compound & theory & interface energy [J/m²] \\
\hline
LaRh2/4H-SiC (000-1) metal-semiconductor junction & r2SCAN meta-GGA & 0.78 \\